optB88-vdW//r2SCAN+rVV10 run on a-SiO2 slab with 4.1 surface OH per nm², reaction O-H* + RuCpEt(CO)2 → O-Ru(C5H5)(CO)2* + C2H6 (RuCpEt(CO)2 = dicarbonyl(cyclopentadienyl)(ethyl)ruthenium) at a full inhibitor layer of (dimethylamino)trimethylsilane (bound by SiMe3(NMe2) + H* → SiC3H9* + C2H7N; 2.8 per nm²), simulation cell cross-section 1.45 nm² (remark: not checked against measurements; from a constrained structure, not a true saddle; one patch of a glass that a learned potential made; the slab has a lower form) finished: transition-state energy (relative to the separated reactants) = 3.04 eV, activation barrier (from the adsorbed state) = 3.88 eV, shift of the transition-state energy by the inhibitor (inhibited less uninhibited surface, each at its best site) = 3.20 eV
transition-state theory on rev-vdW-DF2//r2SCAN+rVV10 run on amorphous Al2O3 with 7.2 OH per nm², reaction O-[C3H9Si]* + MoOF4 → O-MoOF3* + [C3H9Si]F at a full inhibitor layer of (dimethylamino)trimethylsilane (bound by SiMe3(NMe2) + H* → SiC3H9* + C2H7N; 2.7 per nm²), 1.11 nm² cell, gas at 10 Pa (remark: not checked against measurements; an unconfirmed saddle; one patch of a glass that a learned potential made; the slab has a lower form; with estimated vibrations) finished: log10 of the net rate per site in s⁻¹, ignoring competing reactions (250 °C) = -6.4, log10 of the net rate per site in s⁻¹, ignoring competing reactions (400 °C) = -5.3, log10 of the net rate per site in s⁻¹, ignoring competing reactions (550 °C) = -4.5
r2SCAN-D4//PBE0-D3(BJ) run on the gas-phase reaction Al(N(CH3)2)2(hfac) → Al(N(CH3)2)(hfac) + N(CH3)2, hfac: hexafluoroacetylacetonate (remark: not checked against measurements) finished: reaction enthalpy at 298 K = 271.0 kJ/mol
PBEsol ΔSCF on r2SCAN+rVV10 geometries run on bare TiN(100), N atom (in C9H24HfN3; bonded to 2 C and Hf) of the adsorbed product of the step Hf(NEtMe)4 → Hf(NEtMe)3* + NEtMe*, coverage 0.86 per nm² (remark: its lab check passed, but had no case like this; the product may have lower forms; the hole is probably overscreened in this small cell) finished: core-level N 1s binding energy (from the Fermi level, calibrated to one measured line) = 399.10 eV, core-level N 1s binding-energy shift (relative to the substrate's own line) = 1.67 eV